DFT results

According to HSE06, V_As near the interface of coherently strained In0.5Al0.5As on In0.5Ga0.5As(001) (in the In0.5Al0.5As, 8.1 Å away from interface 2, site bonded to 2 aluminum and 2 indium atoms) (remark: one site in one model; one charge is only metastable; this method missed its lab check) has an ε(+1/-1) − E_VBM, In0.5Al0.5As of 0.97 eV, a thermodynamic transition level (+1/-1), energy below the conduction band edge of In0.5Al0.5As of 0.36 eV, an ε(0/-1) − E_VBM, In0.5Ga0.5As of 0.66 eV, a thermodynamic transition level (0/-1), energy below the conduction band edge of In0.5Ga0.5As of -0.14 eV, an ε(0/-1) − E_VBM, In0.5Al0.5As of 0.88 eV and a thermodynamic transition level (0/-1), energy below the conduction band edge of In0.5Al0.5As of 0.45 eV.